Calculated properties

At the GGA-PBEsol level, α-iron (biaxial ε∥ = +2%, (110) plane) (remark: doubtful) shows an energy relative to the unstrained cell of 9.863 meV/atom.
At the PET-MAD-S 1.6 (machine-learned potential) level, Nb2Co3Al3 (P4mm) (+0.75% uniaxial strain along [110]) shows an energy relative to the unstrained cell of 0.685 meV/atom and a uniaxial stress, positive in tension of 2.099 GPa.
At the MACE-MPA-0 (machine-learned potential) level, Ag3Au3In2 (C2) (+3% biaxial strain in the (001) plane, other dimensions held) shows an energy relative to the unstrained cell of 17.63 meV/atom and a mean in-plane stress, positive in tension of 4.517 GPa.
According to r²SCAN, Pb5S2Se2Te (C2/m) (-2.25% uniaxial strain along [010]) has an energy relative to the unstrained cell of 6.298 meV/atom and a uniaxial stress, positive in tension of -3.138 GPa.